Simulation summary

orthorhombic CsHf4Ti2Si10Te2 (Amm2, no. 38) was studied in r²SCAN+rVV10, where its crystallographic density D_x equals 6.93 g/cm^3, its decomposition energy ΔE_d (compound minus competing phases) equals 47 meV per atom, its cohesive energy equals 5.44 eV/atom and its DOS(E_F) equals 0.26 per eV per atom.

Within DFT (LDA), tetragonal ZrNi4As2 (P4_2/mnm, no. 136) is found to have a crystallographic density D_x of 8.96 g/cm^3, a decomposition energy ΔE_d (compound minus competing phases) of -16 meV per atom and a DOS(E_F) of 0.90 per eV per atom.

rhombohedral MgHfTaN3 (R3m, no. 160) was studied in DFT (r2SCAN), where its crystallographic density D_x equals 10.73 g/cm^3, its decomposition energy ΔE_d (compound minus competing phases) equals 134 meV per atom, its cohesive energy equals 6.52 eV/atom and its DOS(E_F) equals 0.06 per eV per atom.

Within DFT (r2SCAN), La3Ir3O11 (Pn-3) is found to have a crystallographic density D_x of 9.05 g/cm^3, a decomposition energy ΔE_d (compound minus competing phases) of -15 meV per atom, a cohesive energy of 5.99 eV/atom and a DOS(E_F) of 0.12 per eV per atom.

Within r²SCAN+rVV10, rhombohedral Ni3Pt2Ag2 (R-3m, no. 166) is found to have a crystallographic density D_x of 13.48 g/cm^3, a decomposition energy ΔE_d (compound minus competing phases) of 122 meV per atom, a cohesive energy of 4.72 eV/atom and a DOS(E_F) of 0.76 per eV per atom.

Within r²SCAN+rVV10, rhombohedral Al7Ge2P7 (R3m, no. 160) is found to have a crystallographic density D_x of 2.75 g/cm^3, a decomposition energy ΔE_d (compound minus competing phases) of 87 meV per atom and a cohesive energy of 4.25 eV/atom.

Within DFT (r2SCAN), orthorhombic Hf12Ti35Re (Amm2, no. 38) is found to have a crystallographic density D_x of 7.48 g/cm^3, a decomposition energy ΔE_d (compound minus competing phases) of 67 meV per atom, a cohesive energy of 5.13 eV/atom and a DOS(E_F) of 0.89 per eV per atom.

Within DFT (r2SCAN), Ba4ScZr2TaO12 (I4/mmm) is found to have a crystallographic density D_x of 6.61 g/cm^3, a decomposition energy ΔE_d (compound minus competing phases) of 14 meV per atom and a cohesive energy of 6.81 eV/atom.

hexagonal TiTa3S6 (P6_322, no. 182) was studied in r²SCAN+rVV10, where its crystallographic density D_x equals 7.31 g/cm^3, its decomposition energy ΔE_d (compound minus competing phases) equals 73 meV per atom, its cohesive energy equals 6.20 eV/atom and its DOS(E_F) equals 0.15 per eV per atom.

WGe (P4/mmm) was studied in DFT (r2SCAN), where its crystallographic density D_x equals 13.99 g/cm^3, its decomposition energy ΔE_d (compound minus competing phases) equals 125 meV per atom, its cohesive energy equals 5.80 eV/atom and its DOS(E_F) equals 0.29 per eV per atom.

Within r²SCAN+rVV10, TaNbSi4 (Amm2) is found to have a crystallographic density D_x of 7.19 g/cm^3, a decomposition energy ΔE_d (compound minus competing phases) of 178 meV per atom, a cohesive energy of 6.08 eV/atom and a DOS(E_F) of 0.37 per eV per atom.

Within DFT (r2SCAN), VPt8 (I4/mmm) is found to have a crystallographic density D_x of 19.85 g/cm^3, a decomposition energy ΔE_d (compound minus competing phases) of -31 meV per atom, a cohesive energy of 5.86 eV/atom and a DOS(E_F) of 1.05 per eV per atom.